Computed values

With the Bethe-Salpeter equation for an X-ray absorption spectrum (on r2SCAN's bands), we obtain for HgBeSe2 [#122] a cross-section at the first peak of the Be K edge by the Bethe-Salpeter equation of 8.80 Mb.